First-principles data

Hf2ZrGa3Al6 in Fmmm, under 6 GPa
functional: PET-OMat-S (machine-learned potential)
min. optical phonon freq. at Γ (imag. as negative): 75.77 1/cm

YPb2 in P2_1/m
functional: hybrid DFT (HSE06)
remark: doubtful
electronic density of states near the Fermi level (within about 0.4 eV): 0.469 states/eV per atom

Ru2Ni in P-3m1, biaxial ε∥ = +2.4%, (0001) plane
functional: DFT (r2SCAN)
electronic density of states near the Fermi level (within about 0.2 eV): 1.406 states/eV per atom
Fermi-surface average of vF: 3.602 10⁵ m/s
directionally averaged bare plasma frequency: 7.225 eV
in-plane Drude plasma frequency: 7.803 eV
Drude plasma frequency for light polarized along c: 5.900 eV
bulk resistivity × MFP, directional mean: 4.547 10⁻¹⁶ Ω m²

CdZn6O7 in R3m
functional: DFT (r2SCAN)
computed Eg^dir: 0.559 eV

CoPdCu2N in P4/mmm, -4.5% biaxial strain parallel to (001), zero out-of-plane strain
functional: PET-OMat-S (machine-learned potential)
min. optical phonon freq. at Γ (imag. as negative): 146.2 1/cm

Ni3Zn3Ga in R-3m
functional: r²SCAN+rVV10
enthalpy of formation: -0.24 eV atom⁻¹

CsAuAlF6 in C2
functional: DFT-PBEsol
remark: without LO-TO splitting
highest phonon wavenumber at q = 0 (without LO–TO splitting): 632 1/cm

AgLa2Y in P4/mmm
functional: DFT-PBEsol
stiffness matrix element C33: 56.97 GPa
stiffness matrix element C44: 27.67 GPa
ν_VRH: 0.315
isotropic aggregate VP: 3.064 km/s
transverse wave speed cT in a polycrystalline solid: 1.594 km/s
θD from the mean sound velocity: 173.3 K

AlB2N3 in Cmc2_1, under 4 GPa
functional: MN12-SX
computed Eg: 5.92 eV

Pd5Pt in P4/mmm
functional: r²SCAN+SOC
electronic density of states near the Fermi level (within about 0.2 eV): 1.908 states/eV per atom

TiMoAl in P6_3/mmc
functional: MS2
electronic density of states near the Fermi level (within about 0.2 eV): 0.529 states/eV per atom

In7Sn2 in P-31m
functional: DFT (r2SCAN)
enthalpy of formation: 0.05 eV atom⁻¹